r²SCAN gives As_Si at the Si core of the Lomer edge dislocation in silicon carbide (space group F-43m) (Burgers vector 1/2⟨110⟩, line along ⟨110⟩, glide plane (001), core structure: 5/7 ring, one defect per 12.3 Å of line) (remark: this method missed its lab check in Si; the crystal between the cell's cores is strongly sheared) a defect–dislocation interaction energy, attraction counted as positive, Fermi energy 0.34 eV above the valence band edge of 0.78 eV and a defect–dislocation interaction energy, attraction counted as positive, Fermi energy 1.66 eV above the valence band edge of 0.78 eV. HSE06 on r²SCAN geometries gives interstitial F in the core of the full 60° dislocation of silicon (space group Fd-3m) (Burgers vector 1/2⟨110⟩, line along ⟨110⟩, glide plane (111), core structure: glide set, with a 5/7 ring and its core atoms paired along the line, one defect per 15.4 Å of line) (remark: the same calculation in r2SCAN missed its lab check) a binding energy to the dislocation in charge state +1 (positive = attractive) of 1.17 eV and a binding energy to the dislocation in charge state -1 (positive = attractive) of 1.32 eV.